Computed values

r²SCAN+U gives TaNbVO6 (P-31c, No. 163) an elastic modulus c11 of 350 GPa, an elastic modulus c12 of 147 GPa, an elastic modulus c13 of 168 GPa, an elastic modulus c33 of 315 GPa, an elastic modulus c44 of 159 GPa and an elastic modulus c15 of -13.5 GPa.
DFT (r2SCAN) predicts that KAlSi3O8 (P-1, No. 2) has an elastic modulus c11 of 165 GPa, an elastic modulus c12 of 20.6 GPa, an elastic modulus c13 of 30.5 GPa, an elastic modulus c22 of 156 GPa, an elastic modulus c23 of 52.3 GPa and an elastic modulus c33 of 97.4 GPa.
r²SCAN+U predicts that VO (Pmmn, No. 59) has an elastic modulus c11 of 377 GPa, an elastic modulus c12 of 49.4 GPa, an elastic modulus c13 of 178 GPa, an elastic modulus c22 of 418 GPa, an elastic modulus c23 of 46.1 GPa and an elastic modulus c33 of 288 GPa.
DFT (r2SCAN) gives CaRhPdIn (F-43m) (remark: elastically unstable) an elastic modulus c11 of 91.2 GPa, an elastic modulus c12 of 115 GPa and an elastic modulus c44 of 47.2 GPa.
DFT (r2SCAN) predicts that Zr2S (Pnnm) has an elastic modulus c44 of 97.7 GPa, an elastic modulus c55 of 85.4 GPa and an elastic modulus c66 of 48.7 GPa.
DFT (r2SCAN) gives SrAg6P2 (P4/mmm) an elastic modulus c11 of 120 GPa, an elastic modulus c12 of 60.7 GPa, an elastic modulus c13 of 69.4 GPa, an elastic modulus c33 of 113 GPa, an elastic modulus c44 of 30.6 GPa and an elastic modulus c66 of 39.2 GPa.
DFT (r2SCAN) gives Sc6FeRh5 (Immm, No. 71) an elastic modulus c11 of 224 GPa, an elastic modulus c12 of 87.7 GPa, an elastic modulus c13 of 110 GPa, an elastic modulus c22 of 249 GPa, an elastic modulus c23 of 88.0 GPa and an elastic modulus c33 of 223 GPa.
r²SCAN+rVV10 gives RePCl9 (P-1) an elastic modulus c45 of 1.0 GPa, an elastic modulus c46 of 1.4 GPa and an elastic modulus c56 of 0.1 GPa.
r²SCAN+rVV10 gives Sr2AuAs2 (C2/m) an elastic modulus c44 of 37.5 GPa, an elastic modulus c55 of 41.7 GPa, an elastic modulus c66 of 19.5 GPa, an elastic modulus c15 of -14.4 GPa, an elastic modulus c25 of -8.1 GPa and an elastic modulus c35 of -1.8 GPa.
DFT (r2SCAN) gives epsilon-Ti2N (P42/mnm) an elastic modulus c11 of 311 GPa, an elastic modulus c12 of 212 GPa, an elastic modulus c13 of 110 GPa, an elastic modulus c33 of 464 GPa, an elastic modulus c44 of 152 GPa and an elastic modulus c66 of 157 GPa.
DFT (r2SCAN) predicts that W4Ir5Zn (P4/mmm, No. 123) has an elastic modulus c11 of 653 GPa, an elastic modulus c12 of 110 GPa, an elastic modulus c13 of 219 GPa, an elastic modulus c33 of 478 GPa, an elastic modulus c44 of 205 GPa and an elastic modulus c66 of 111 GPa.
DFT (r2SCAN) predicts that Zr3Co4Ga2 (C2/m, No. 12) has an elastic modulus c46 of 2.8 GPa.
DFT (r2SCAN) predicts that Ti6CS2 (C2/m, No. 12) has an elastic modulus c44 of 116 GPa, an elastic modulus c55 of 99.7 GPa, an elastic modulus c66 of 120 GPa, an elastic modulus c15 of 7.1 GPa, an elastic modulus c25 of 1.2 GPa and an elastic modulus c35 of -8.0 GPa.
DFT (r2SCAN) gives α-LaC2 an elastic modulus c11 of 137 GPa, an elastic modulus c12 of 84.5 GPa, an elastic modulus c13 of 25.3 GPa, an elastic modulus c33 of 356 GPa, an elastic modulus c44 of 15.3 GPa and an elastic modulus c66 of 60.7 GPa.
DFT (r2SCAN) gives Ca2Ag3In2 (C2/m, No. 12) an elastic modulus c11 of 61.6 GPa, an elastic modulus c12 of 52.9 GPa, an elastic modulus c13 of 28.9 GPa, an elastic modulus c22 of 61.1 GPa, an elastic modulus c23 of 50.2 GPa and an elastic modulus c33 of 93.2 GPa.
r²SCAN+rVV10 gives SnS2 (P63/mmc, No. 194) (remark: elastically unstable) an elastic modulus c11 of 122 GPa, an elastic modulus c12 of 29.9 GPa, an elastic modulus c13 of 2.4 GPa, an elastic modulus c33 of 22.7 GPa and an elastic modulus c44 of -4.3 GPa.
DFT (r2SCAN) predicts that ZnTa2O6 (Imm2, No. 44) has an elastic modulus c44 of 80.0 GPa, an elastic modulus c55 of 77.8 GPa and an elastic modulus c66 of 33.0 GPa.
DFT (r2SCAN) gives AgCrTeO6 (Cc, No. 9) an elastic modulus c44 of 28.3 GPa, an elastic modulus c55 of 25.3 GPa, an elastic modulus c66 of 47.8 GPa, an elastic modulus c15 of 9.1 GPa, an elastic modulus c25 of 1.6 GPa and an elastic modulus c35 of 8.9 GPa.
DFT (r2SCAN) predicts that Mg3Au8 (C2/m) has an elastic modulus c44 of 49.9 GPa, an elastic modulus c55 of 31.3 GPa, an elastic modulus c66 of 46.0 GPa, an elastic modulus c15 of -6.9 GPa, an elastic modulus c25 of -2.0 GPa and an elastic modulus c35 of 8.1 GPa.
DFT (r2SCAN) gives YPd2Al (P63/mmc) an elastic modulus c11 of 175 GPa, an elastic modulus c12 of 101 GPa, an elastic modulus c13 of 78.9 GPa, an elastic modulus c33 of 154 GPa and an elastic modulus c44 of 37.6 GPa.
DFT (r2SCAN) gives Y2Mo2Ge2C (C2/m, No. 12) an elastic modulus c11 of 262 GPa, an elastic modulus c12 of 124 GPa, an elastic modulus c13 of 65.6 GPa, an elastic modulus c22 of 193 GPa, an elastic modulus c23 of 90.5 GPa and an elastic modulus c33 of 230 GPa.
DFT (r2SCAN) gives ordered Ta0.75Nb0.25 (Cmcm, No. 63) an elastic modulus c11 of 271 GPa, an elastic modulus c12 of 157 GPa, an elastic modulus c13 of 158 GPa, an elastic modulus c22 of 276 GPa, an elastic modulus c23 of 155 GPa and an elastic modulus c33 of 273 GPa.
DFT (r2SCAN) gives RbBa2(N3)5 (P2/c, No. 13) an elastic modulus c44 of 12.1 GPa, an elastic modulus c55 of 13.3 GPa, an elastic modulus c66 of 10.5 GPa, an elastic modulus c15 of -7.8 GPa, an elastic modulus c25 of 1.4 GPa and an elastic modulus c35 of 2.3 GPa.
DFT (r2SCAN) gives PrP3O9·3H2O (P-6, No. 174) an elastic modulus c11 of 66.8 GPa, an elastic modulus c12 of 8.2 GPa, an elastic modulus c13 of 41.0 GPa, an elastic modulus c33 of 150 GPa and an elastic modulus c44 of 15.1 GPa.